Ag₃Bi₃ZrS₈ in R3̄m, neutral silver antisite on the bismuth site, 30-atom cell, μ_i = μ_i(pure element) | DFT-HSE06 (remark: doubtful: it includes the strain energy of another functional's geometry) | ΔE_f: 1.86 eV